Formula	Symmetry	System	Functional	Remark	Result
ScAl7N8	Cm	Mg on Al's site, an ordered alloy, on the 2a site with 4 N neighbours at a mean 1.91 Å	DD-RSH-CAM	a lower state may be missing; this method missed its lab check on levels	emission width at 300 K (electron capture at charge 0) 0.60 eV
SnS-type SnSe monolayer	-	+4% strain in the ZZ direction, AC lattice constant fixed, relaxed from a polar geometry	HSE06 on r2SCAN+rVV10 geometries	not checked against measurements	calculated band gap 1.75 eV
hydroxylated monoclinic ZrO2(-111), with 4.5 bridging OH per nm², carrying the product of O-H* + Ru(EtCp)2 → O-Ru(EtCp)* + EtCpH	-	H2 adsorbed, 1.33 nm² supercell	HSE06-D3(BJ)//r2SCAN+rVV10	not checked against measurements; the precursor's own reaction is doubtful	molecular adsorption energy (negative if bound) -0.21 eV
loss of one H atom from adsorbed NHNH to the Cu(111) surface, leaving NHN* and H*	-	-	rev-vdW-DF2	this method missed its lab check	activation barrier from the adsorbed reactant 1.19 eV; energy of the transition state relative to the gas-phase reactant 0.23 eV
Ge(111) surface with each topmost Ge atom bonded to one H atom	-	etch step (*Ge)SiHF2 + HF(g) → *GeH + SiHF3(g) (HF breaking the last Si-Ge back bond), 1.25 nm² surface cell	transition-state theory on r2SCAN+rVV10	this method missed its lab check on barriers	log10 of the rate of crossing the barrier in s⁻¹ (from the gas at 1 Torr, per free site, 25 °C) -13.3; log10 of the rate of crossing the barrier in s⁻¹ (from the gas at 1 Torr, per free site, 250 °C) -6.5; log10 of the rate of crossing the barrier in s⁻¹ (from the gas at 1 Torr, per free site, 600 °C) -2.8; log10 of the rate constant of crossing the barrier in s⁻¹ (from the adsorbed state, 25 °C) -7.8; log10 of the rate constant of crossing the barrier in s⁻¹ (from the adsorbed state, 250 °C) 0.6
amorphous In-Ga-Zn oxide (In:Ga:Zn = 3:1:2)	-	Zn atom (bonded to 5 O; 3.35 Å from the defect) at interstitial H (charge -1; as H on metal; nearest metals Zn at 1.7 Å, In at 1.9 Å, In at 2.8 Å, Zn at 3.0 Å and Zn at 3.2 Å)	LAK on r2SCAN geometries	such values missed their lab check; a learned potential made the glass; usually not the lowest form at this charge; includes a lasting rearrangement of the glass	quadrupole coupling C_Q of ⁶⁷Zn 26.4 MHz
isolated system of two neutral zinc atoms	-	most stable electronic state found, E = 0 for the dissociated atoms	scalar-relativistic PBE0	not checked against measurements	interaction energy (2 Å apart) 1.675 eV; interaction energy (2.2 Å apart) 0.763 eV; interaction energy (2.4 Å apart) 0.323 eV; interaction energy (2.6 Å apart) 0.111 eV; interaction energy (2.8 Å apart) 0.013 eV
gaseous GeF4(NHMe2)	-	name: (dimethylamine)tetrafluorogermanium	ωB97M-V//ωB97X-D3(BJ)	-	N 2p share of the orbital emptied by vertical ionization 47 %; F 2p share of the orbital emptied by vertical ionization 21 %; H 1s share of the orbital emptied by vertical ionization 16 %; C 2p share of the orbital emptied by vertical ionization 10 %; root-mean-square radius of the orbital emptied by vertical ionization 1.8 Å
α-AlF3(01-12) with one extra AlF3 formula unit	-	ligand transfer F* + SiHCl(CH3)2 → H* + SiFCl(CH3)2, which hands H to the added Al atom (originally bonded to 5 F), 1.92 nm² surface cell	HSE06-D3(BJ)//r2SCAN+rVV10	r2SCAN+rVV10 missed its lab check on barriers; a lower path may exist; the barrier may be largely the molecule's release from another site	activation barrier (from the adsorbed state) 1.95 eV; transition-state energy (relative to the separated reactants) 0.92 eV; reverse barrier (from the adsorbed products) 1.93 eV; overall barrier (largest rise from any state to a later one, desorption included) 1.95 eV
amorphous In-Ga oxide (In:Ga = 1:5)	-	O atom (bonded to 3 Ga; 2.71 Å from the defect) at an O vacancy holding one H (charge -1; as H on metal; the missing O was bonded to 3 Ga; nearest metals Ga at 1.8 Å, Ga at 1.9 Å, Ga at 2.2 Å, Ga at 3.3 Å and Ga at 3.9 Å)	LAK on r2SCAN geometries	such values missed their lab check; a learned potential made the glass; metals trap two of the electrons, and in HSE06 such forms are almost never as stable as charge +1	quadrupole coupling C_Q of ¹⁷O 4.91 MHz
amorphous multicomponent oxide with In, Ga and Zn cations in a mole ratio of 2:1:1	-	O atom (bonded to 1 In, 1 Ga and 2 Zn at 1.88 to 2.15 Å), pristine, quenched model 7	LAK on r2SCAN geometries	such values missed their lab check; a learned potential made the glass	quadrupole coupling C_Q of ¹⁷O -2.55 MHz
elemental silicon (Si)	-	Se_Si–B_Si complex, charge +1, C3v symmetry, atom: the defect's B, with 3 Si and 1 Se as neighbours	DFT-r2SCAN	-	on-site force constant (stiffest axis, with all other atoms held) 14.9 eV/Å²; on-site force constant (middle axis, with all other atoms held) 14.7 eV/Å²; on-site force constant (softest axis, with all other atoms held) 2.80 eV/Å²